Computed values

Compound & System & Theory & Remark & Result \\
\hline
amorphous gallium zinc oxide with an atomic Ga:Zn ratio of 1:5 & O atom (neighbours Ga at 1.90 Å (which has 4 O), Zn at 1.96 Å (4 O), Zn at 2.04 Å (4 O), Zn at 2.05 Å (4 O); 2.46 Å from the defect) at interstitial H (charge -1; as H on metal; nearest metals Ga at 1.6 Å, Zn at 2.0 Å, Zn at 2.8 Å, Zn at 2.9 Å and Zn at 3.1 Å) & HSE06 on r²SCAN geometries & such values missed their lab check; a learned potential made the glass; usually not the lowest form at this charge; includes a lasting rearrangement of the glass; the sign means little, as η is near 1 & quadrupole coupling C_Q of ¹⁷O 2.07 MHz; field-gradient asymmetry η 0.92 \\
a-InGaZnO$_{4}$ (cooling rate 3 K/ps) & O atom (bonded to 1 In, 2 Ga and 1 Zn; 3.17 Å from the defect) at interstitial H (charge -1; as H on metal; nearest metals Zn at 1.7 Å, Ga at 1.8 Å, Ga at 3.0 Å, Zn at 3.3 Å and Ga at 3.3 Å) & DFT-r2SCAN & such values missed their lab check; a learned potential made the glass; usually not the lowest form at this charge; includes a lasting rearrangement of the glass & quadrupole coupling C_Q of ¹⁷O -2.82 MHz; field-gradient asymmetry η 0.25 \\
amorphous oxide with a metal composition of In:Ga:Zn = 5:1:3 & O atom (bonded to 2 In and 1 Ga; 2.58 Å from the defect) at interstitial H (charge -1; as H on metal; nearest metals In at 1.8 Å, Ga at 2.0 Å, Ga at 2.6 Å, Zn at 2.8 Å and In at 3.4 Å) & DFT-r2SCAN & such values missed their lab check; a learned potential made the glass; usually not the lowest form at this charge & quadrupole coupling C_Q of ¹⁷O 6.26 MHz; field-gradient asymmetry η 0.32 \\
amorphous In-Ga-Zn oxide (In:Ga:Zn = 1:3:2) & O atom (bonded to 1 In, 1 Ga and 2 Zn at 1.94 to 2.19 Å) (the lower in coupling of 2 such), defect-free, quenched sample 3 & LAK on r²SCAN geometries & such values missed their lab check; a learned potential made the glass & quadrupole coupling C_Q of ¹⁷O 1.47 MHz \\
amorphous oxide with a metal composition of In:Ga:Zn = 1:1:2 & O atom (bonded to 4 Zn; 3.39 Å from the defect) at interstitial H (charge +1; as a hydroxyl; nearest metals Ga at 2.3 Å, Zn at 2.4 Å, Zn at 2.5 Å, Zn at 2.6 Å and In at 3.1 Å) & DFT-r2SCAN & such values missed their lab check; a learned potential made the glass; the sign means little, as η is near 1 & quadrupole coupling C_Q of ¹⁷O 2.38 MHz; field-gradient asymmetry η 0.90 \\
amorphous oxide with a metal composition of In:Ga:Zn = 4:1:1 & O atom (bonded to 3 In and 1 Ga; to 2 In and 1 Ga without the defect; 3.08 Å from the defect) at an O vacancy holding one H (charge +1; as H on metal; the missing O was bonded to 2 In and 1 Ga; nearest metals In at 2.0 Å, In at 2.2 Å, Ga at 2.9 Å, In at 3.3 Å and In at 3.9 Å) & DFT-r2SCAN & such values missed their lab check; a learned potential made the glass; includes a lasting rearrangement of the glass & quadrupole coupling C_Q of ¹⁷O -3.38 MHz; field-gradient asymmetry η 0.82 \\
amorphous oxide with a metal composition of In:Ga:Zn = 2:2:1 & O atom (bonded to 3 In at 2.02 to 2.15 Å), sample 8, generated by quenching, no defect introduced & LAK on r²SCAN geometries & such values missed their lab check; a learned potential made the glass & quadrupole coupling C_Q of ¹⁷O 6.65 MHz \\
amorphous oxide with a metal composition of In:Ga:Zn = 1:1:4 & O atom (bonded to 4 Zn; 3.91 Å from the defect) at an O vacancy (charge +2; the missing O was bonded to 4 Zn; nearest metals Zn at 2.0 Å, Zn at 2.1 Å, Zn at 2.2 Å, Zn at 2.8 Å and Zn at 3.3 Å) & HSE06 on r²SCAN geometries & such values missed their lab check; a learned potential made the glass; the sign means little, as η is near 1 & quadrupole coupling C_Q of ¹⁷O -2.84 MHz \\